Simulation summary

Crystal & Symmetry & Case & Functional & Conduction-band effective mass [mₑ] \\
\hline
ordered Si0.5Ge0.5S2 & P21 & - & GLLB-SC & 1.22 \\
copper indium gallium oxide (Cu2InGaO4) & R-3m & 1/1 SL & PBEsol+U & 0.34 \\
lithium sodium tantalum selenide (LiNaTa2Se6) & Amm2 & - & AM05 & 0.78 \\
aluminum gallium selenide (AlGaSe3) & Pmm2 & 1/1 SL & PBEsol & 0.16 \\